Computed values

- La2Zn6PbSi3 (space group P-6m2): r2SCAN meta-GGA (remark: doubtful: the cell and its end members may not have kept one structure) energy of mixing from LaZn3Si2 and LaZn3Pb2 in the P6/mmm structure 25.87 meV/atom
- La2Zn6Pb3Si (space group P-6m2): PET-OMat-S (machine-learned potential) (remark: doubtful: the cell and its end members may not have kept one structure) energy of mixing from LaZn3Si2 and LaZn3Pb2 in the P6/mmm structure 31.61 meV/atom